First-principles data

| Formula | Space group | Theory | Remark | K0 [GPa] | measured |
|---|---|---|---|---|---|
| ordered Mg0.75Zn0.25O | Pm-3m | PET-OMat-S (machine-learned potential) | - | 151 | - |
| Sn3SiGe8 | P31m | GFN1-xTB (tight binding) | - | 66 | - |
| Mg2Zn2Sn3GeO12 | R3 | MACE-MPA-0 (machine-learned potential) | - | 151 | - |
| YScAlN3 (yttrium scandium aluminum nitride) | Pmmm | PET-OMat-S (machine-learned potential) | - | 184 | - |
| CdScInSe4 (cadmium scandium indium selenide) | P222 | MACE-MPA-0 (machine-learned potential) | - | 23 | - |
| Li | Im-3m | PET-OMAD-S (machine-learned potential) | - | 13 | bulk modulus = 11.6 GPa (isothermal) |
| NaTlGeF6 | F-43m | GGA-PBEsol | - | 36 | - |
| ordered Na0.5Li0.5Ta0.5Nb0.5O3 | R3 | GGA-PBEsol | - | 109 | - |
| Ca2TiMn2O8 | C2/m | GGA-PBEsol | - | 143 | - |
| intermetallic Li3Cd | Pm-3m | MACE-MPA-0 (machine-learned potential) | - | 23 | - |
| B4PN3 | P-43m | GGA-PBE | - | 276 | - |
| ordered In0.5Al0.25Ga0.25Te | P3m1 | r2SCAN+D3(BJ) | - | 24 | - |
| rock salt LiCl | - | DFT-LDA | - | 41 | bulk modulus = 29.8 GPa (rocksalt, 298 K, isothermal, from compiled compressibilities) |
| LiBC5 | Amm2 | GGA-PBE | - | 133 | - |
| TiSiN2O | Cc | GGA-PBEsol | - | 108 | - |
| W2PN3 | Cm | PET-OMat-S (machine-learned potential) | - | 283 | - |
| Sn5ZnO6 | Pmm2 | PBE+D3(BJ) | - | 37 | - |
| ZnSiAsBi | R3m | PET-OMAD-S (machine-learned potential) | - | 49 | - |
| AlGaSb2 | P-4m2 | r2SCAN meta-GGA | - | 55 | - |
| InN (indium nitride) | F-43m | PBEsol+D3(BJ) | - | 144 | InN (wurtzite, P63mc): bulk modulus = 144 GPa (X-ray diffraction) |
| ordered Sn0.5Ge0.5PbSeS | Pm | SevenNet-0 (machine-learned potential) | - | 31 | - |
| ordered In0.8Al0.2Sb0.8As0.2 | P1 | PET-OMat-S (machine-learned potential) | - | 41 | - |
| ordered SnGe0.5Si1.5N4 | Pm | PET-MAD-S 1.6+D3(BJ) (machine-learned potential) | - | 151 | - |
| TaWCN | Pmm2 | SevenNet-0 (machine-learned potential) | - | 291 | - |
| Re2SbS2 | P21/m | MACE-MPA-0 (machine-learned potential) | - | 82 | - |
| AuYS2 (gold yttrium sulfide) | P3m1 | PET-OMat-S (machine-learned potential) | - | 50 | - |
| WIrO4 | Cmmm | MACE-MPA-0 (machine-learned potential) | doubtful: it relaxed to a cell whose proportions differ from the given one's by over 8% | 233 | - |
| Hf4Zr2C5N | Cm | PET-OMat-S (machine-learned potential) | - | 232 | - |
| GaVGe2 | P3m1 | PET-OMat-S (machine-learned potential) | - | 60 | - |
| PtPdSi (platinum palladium silicide) | C2/m | SevenNet-l3i5 (machine-learned potential) | doubtful | 190 | - |
| ordered AlSb0.25As0.75 | P-43m | GGA-PBEsol | - | 67 | - |
| Al3InP2O10 | P1 | SevenNet-l3i5+D3(BJ) (machine-learned potential) | - | 105 | - |